DFT results

When a defect pair of a Sb substitutional and the vacancy in diamond cubic Si (charge -2, spin 1/2, about D3d symmetry, nucleus: Si with 4 Si at 2.36 to 2.37 Å, 6.06 Å from the atom with the most spin, mean of 6 alike) is calculated with PBEsol on HSE06 geometries (remark: probably depends on the cell's size; sensitive to the k-mesh; the isotropic part lacks core polarization), the isotropic ²⁹Si hyperfine coupling a is -9.72 MHz and the axial ²⁹Si hyperfine coupling b (A∥ = a + 2b) is -0.87 MHz.